First-principles data

Task: estimate the PBE result for delta-TiN.
Answer: density of states at the Fermi level 0.431 states/eV per atom and mean Fermi velocity 7.007 10⁵ m/s

Task: estimate the PBE result for tetragonal AlBiLa2O6 in P4/mmm (remark: doubtful).
Answer: density of states at the Fermi level 0.299 states/eV per atom

Q: What does r2SCAN+rVV10 give for L11 CuNi (at 2 GPa)?
A: The density of states at the Fermi level is 0.737 states/eV per atom and the mean Fermi velocity is 4.123 10⁵ m/s.

Q: What does PBEsol give for YGa2 in P6/mmm?
A: The density of states at the Fermi level is 0.414 states/eV per atom and the mean Fermi velocity is 6.371 10⁵ m/s.

Q: What does PBE+D3(BJ) give for Se in Pmc21 (at 1.5 GPa)?
A: The density of states at the Fermi level is 0.481 states/eV per atom and the enthalpy relative to the P3121 structure is 84.99 meV/atom.

Q: What does r2SCAN give for monoclinic SnPb2Hg in Cm (at 6 GPa)?
A: The density of states at the Fermi level is 0.448 states/eV per atom and the mean Fermi velocity is 11.24 10⁵ m/s.

Task: estimate the PBEsol result for trigonal Sc2YN3 in P-3m1.
Answer: density of states at the Fermi level 0.023 states/eV per atom

Task: estimate the LDA result for hexagonal TaGe in P6_3/mmc (remark: doubtful).
Answer: density of states at the Fermi level 0.833 states/eV per atom and mean Fermi velocity 3.897 10⁵ m/s

Task: estimate the AM05 result for tetragonal Ti5CN4 in I4/m.
Answer: density of states at the Fermi level 0.368 states/eV per atom

Q: What does PW91 give for tetragonal Zr3HfN4 in P4/mmm?
A: The density of states at the Fermi level is 0.315 states/eV per atom.

Q: What does PBE give for bcc Bi?
A: The density of states at the Fermi level is 0.690 states/eV per atom and the mean Fermi velocity is 13.18 10⁵ m/s.

Task: estimate the WC result for Ni2AgSn in Fm-3m.
Answer: density of states at the Fermi level 0.581 states/eV per atom and mean Fermi velocity 6.078 10⁵ m/s

Q: What does LDA give for cubic NiFe3P in Pm-3m?
A: The density of states at the Fermi level is 1.554 states/eV per atom, the spin polarisation near the Fermi level is -78.94 % and the largest spin moment on one atom is 1.492 μB.

Q: What does PBEsol give for rhombohedral NbTaSi2 in R-3m?
A: The density of states at the Fermi level is 0.619 states/eV per atom and the mean Fermi velocity is 5.594 10⁵ m/s.

Task: estimate the rSCAN result for Sn4CuAu3 in P-3m1 (+2% biaxial strain in the (0001) plane).
Answer: density of states at the Fermi level 0.329 states/eV per atom, energy relative to the unstrained cell 8.690 meV/atom and mean in-plane stress, positive in tension 3.071 GPa

Q: What does LDA give for orthorhombic TiSi2 in Immm?
A: The density of states at the Fermi level is 0.445 states/eV per atom and the mean Fermi velocity is 6.216 10⁵ m/s.

Task: estimate the PBEsol result for Ti2CGe MAX phase (-1.5% uniaxial strain along [0001]) (remark: doubtful).
Answer: density of states at the Fermi level 0.388 states/eV per atom

Task: estimate the PBE result for rhombohedral VZrH4 in R-3m (remark: doubtful).
Answer: density of states at the Fermi level 0.522 states/eV per atom, spin polarisation near the Fermi level 8.14 % and largest spin moment on one atom 0.913 μB

Task: estimate the PW91 result for orthorhombic PbSn2In3Li2 in Pmmm (+1.5% biaxial strain in the (001) plane).
Answer: density of states at the Fermi level 0.447 states/eV per atom and mean in-plane stress, positive in tension 0.404 GPa

Task: estimate the PBE result for delta-WN in P-6m2.
Answer: density of states at the Fermi level 0.524 states/eV per atom and mean Fermi velocity 6.947 10⁵ m/s

Task: estimate the PBE result for trigonal Al2YSi2 in P-3m1 (at 4 GPa).
Answer: density of states at the Fermi level 0.319 states/eV per atom

Task: estimate the GFN1-xTB (tight binding) result for tetragonal NbSi4C5 in I-4m2.
Answer: density of states at the Fermi level 0.570 states/eV per atom

Experimentally, MnS (α, Fm-3m) at ambient pressure has an ordered moment of 5 μB (for Mn, 4.2 K).
Q: What does PBE give for hexagonal MnS in P6_3/mmc (at 3 GPa)?
A: The density of states at the Fermi level is 0.093 states/eV per atom and the largest spin moment on one atom is 3.742 μB.

Task: estimate the LDA result for SrRuO3 in Cmcm (at 5 GPa) (remark: doubtful: the k-mesh, or the interpolation on it, may be too coarse).
Answer: density of states at the Fermi level 0.425 states/eV per atom